According to PBEsol, ScPt in Cmcm has a density of states within about 0.2 eV of the Fermi energy of 0.731 states/eV per atom, a Fermi-surface average of v<sub>F</sub> of 3.962 10⁵ m/s, a ħω_p (directional average) of 4.888 eV and a ρ × λ (directional average) of 10.40 10⁻¹⁶ Ω m².
According to PBEsol, CuSrO<sub>2</sub> in Cmcm (-2% isotropic strain within the (010) plane) has a lowest zone-center optical phonon frequency (negative if imaginary) of 80.50 cm⁻¹.